DFT results

Task: estimate the transition-state theory on rev-vdW-DF2//r2SCAN+rVV10 result for the ligand transfer F* + Hacac → acac* + HF, which hands acac to a top Si atom (originally bonded to 3 O and 1 F) on amorphous SiO2 film surface carrying 4.1 fluorine atoms per nm² (1.45 nm² supercell) (remark: r2SCAN+rVV10 missed its lab check on barriers; a higher saddle may lie on the way; one patch of a glass that a learned potential made).
Answer: log10 of the rate of crossing the barrier in s⁻¹ (from the gas at 1 Torr, per free site, 150 °C) -6.8, log10 of the rate of crossing the barrier in s⁻¹ (from the gas at 1 Torr, per free site, 250 °C) -5.6, log10 of the rate of crossing the barrier in s⁻¹ (from the gas at 1 Torr, per free site, 350 °C) -4.8, log10 of the rate constant of crossing the barrier in s⁻¹ (from the adsorbed state, 150 °C) -0.7, log10 of the rate constant of crossing the barrier in s⁻¹ (from the adsorbed state, 250 °C) 1.6 and log10 of the rate constant of crossing the barrier in s⁻¹ (from the adsorbed state, 350 °C) 3.2

Task: estimate the transition-state theory on rev-vdW-DF2//r2SCAN+rVV10 result for the etch step F2(g) → F (on a further Si) + F (on its neighbour Si and a further Si), with the surface's Si-Si parted (the first reaction of F2 near the Ge-Si back bond of (*Si)2GeF2; once the site has reacted with 1 F2; Ge in place of the reacting Si atom) on mono-F-terminated Si(100)-(2×1) (one F bonded to each dimer atom) (1.18 nm² supercell) (remark: r2SCAN+rVV10 missed its lab check on barriers; another bond may react more easily; the saddle may be that of another motion).
Answer: log10 of the rate of crossing the barrier in s⁻¹ (from the gas at 1 Torr, per free site, 25 °C) 3.8, log10 of the rate of crossing the barrier in s⁻¹ (from the gas at 1 Torr, per free site, 250 °C) 3.7 and log10 of the rate of crossing the barrier in s⁻¹ (from the gas at 1 Torr, per free site, 600 °C) 3.8